compound, space group, case, method, E_vac − E_CBM [eV]
ordered Sc₀.₅Ga₀.₅N (112̄0) surface, #166, 7.8 Å slab, LDA, 3.52
ScInAl₂N₄ (112̄0) surface, #166, 6.2 Å slab, rev-vdW-DF2, 4.64
InGa₂Al₂As₅ (112̄0) surface, #160, 8.1 Å slab, PBE, 4.03
YScInN3, P3m1, "(11-20) surface, 10.0 Å film", PBEsol, 2.73